{"compound": "δ-Cr", "method": "r2SCAN", "mean atoms-in-molecules (AIM) charge on Cr [e]": 0.00}
{"compound": "K8Bi2Te", "space_group": "Immm", "method": "r2SCAN+rVV10", "mean atoms-in-molecules (AIM) charge on K [e]": 0.71, "mean atoms-in-molecules (AIM) charge on Bi [e]": -2.06, "mean atoms-in-molecules (AIM) charge on Te [e]": -1.59}